Formula	System	Functional	Remark	Ru 3d5/2 BE (vs. E_F, one-point calibration to experiment) [eV]	E_B(Ru 3d5/2) − E_B(substrate Ru 3d5/2) [eV]
bare Ru(0001) slab	surface Ru atom (bonded to 9 Ru, and to O of the adsorbate; 0.1 Å above the adsorbate-free surface's top heavy atom; one of 2 alike) beside intact adsorbed (3-aminopropyl)triethoxysilane, coverage = 0.63/nm2	PBEsol ΔSCF on r2SCAN+rVV10 geometries	its lab check passed, but had no case like this	279.79	-0.21